formula & system & functional & remark & result \\
\hline
bare Al(111) & N atom (bonded to 2 C and Zr; one of 2 alike) of intact adsorbed Zr(NMe2)4, coverage 0.91 per nm² & r²SCAN+rVV10 & - & nitrogen–carbon bond length 1.45 Å; nitrogen–zirconium bond length 2.05 Å; height relative to the topmost heavy atom of the surface before adsorption 4.0 Å \\
hydroxylated wurtzite ZnO(0001), with 5.6 bridging OH per nm² & N atom (bonded to 2 C and Hf, and to Zn of the surface) of intact adsorbed HfCp(NMe2)3, coverage 0.92 per nm² & r²SCAN+rVV10 & the slab has an unscreened polarization field; partly dissociated, with a bond stretched by over 18%; a bond of the surface opens & nitrogen–carbon bond length 1.47 Å; nitrogen–hafnium bond length 2.31 Å; nitrogen–zinc bond distance to the surface 2.02 Å; height relative to the topmost heavy atom of the surface before adsorption 1.0 Å \\
clean Pt(111) surface & N atom (bonded to 2 C and Hf, and to Pt of the surface; one of 3 alike) of intact adsorbed HfCp(NMe2)3, coverage 0.94 × 10¹⁴ cm⁻² & r²SCAN+rVV10 & - & nitrogen–carbon bond length 1.47 Å; nitrogen–hafnium bond length 2.19 Å; nitrogen–platinum bond distance to the surface 2.14 Å; height relative to the topmost heavy atom of the surface before adsorption 2.5 Å \\
bare Ge(100) in the p(2×2) buckled-dimer reconstruction & N atom (bonded to 2 C and Sn, and to Ge of the surface; one of 2 alike) of intact adsorbed Sn(NMe2)4, coverage 0.78 × 10¹⁴ cm⁻² & r²SCAN+rVV10 & at best metastable, as a reacted form is lower & nitrogen–carbon bond length 1.47 Å; nitrogen–tin bond length 2.23 Å; nitrogen–germanium bond distance to the surface 2.06 Å; height relative to the topmost heavy atom of the surface before adsorption 1.2 Å \\
clean monoclinic ZrO₂(1̄11) surface & N atom (bonded to 2 C and Ta, and to Zr of the surface; one of 2 alike) of intact adsorbed Ta(NMe2)5, coverage 0.75 × 10¹⁴ cm⁻² & r²SCAN+rVV10 & partly dissociated, with a bond stretched by over 18% & nitrogen–carbon bond length 1.48 Å; nitrogen–tantalum bond length 2.45 Å; nitrogen–zirconium bond distance to the surface 2.36 Å; height relative to the topmost heavy atom of the surface before adsorption 1.3 Å \\
pristine NiSi(010) in the Pnma setting with b as the smallest lattice parameter & N atom (bonded to 2 C and Hf) of intact adsorbed HfCp(NMe2)3, coverage 0.44 × 10¹⁴ cm⁻² & r²SCAN+rVV10 & the thin slab distorts; the surface is metastable, as it has a lower form & nitrogen–carbon bond length 1.45 Å; nitrogen–hafnium bond length 2.03 Å; height relative to the topmost heavy atom of the surface before adsorption 3.0 Å \\
clean W(110) surface & N atom (bonded to 2 C and Zr, and to W of the surface; one of 2 alike) of intact adsorbed ZrCp(NMe2)3, coverage 0.88 × 10¹⁴ cm⁻² & r²SCAN+rVV10 & partly dissociated, with a bond stretched by over 18% & nitrogen–carbon bond length 1.47 Å; nitrogen–zirconium bond length 2.22 Å; nitrogen–tungsten bond distance to the surface 2.23 Å; height relative to the topmost heavy atom of the surface before adsorption 2.3 Å \\
Ru(0001), with a full layer of H in fcc hollows & N atom (in a molecule with no bond to the surface; bonded to 2 C and Hf; one of 3 alike) of intact adsorbed HfCp(NMe2)3, coverage 0.99 per nm² & r²SCAN+rVV10 & at best metastable, as a reacted form is lower & nitrogen–carbon bond length 1.45 Å; nitrogen–hafnium bond length 2.07 Å; height relative to the topmost heavy atom of the surface before adsorption 3.9 Å \\
non-crystalline InGaZnO₄ carrying 6.9 OH per nm² of surface & N atom (in C4H13N2OZr; bonded to 2 C and Zr) of the adsorbed product of the step O-Zr(NMe2)3* + H2O → O-Zr(NMe2)2(OH)* + HNMe2 (earlier: Zr(NMe2)4 binds at O-H and loses NMe2 as HNMe2), coverage 0.86 × 10¹⁴ cm⁻² & r²SCAN+rVV10 & one small patch, and a learned potential made the glass; the surface is metastable, as it has a lower form; the product may have lower forms & nitrogen–carbon bond length 1.45 Å; nitrogen–zirconium bond length 2.07 Å; height relative to the topmost heavy atom of the surface before adsorption 2.0 Å \\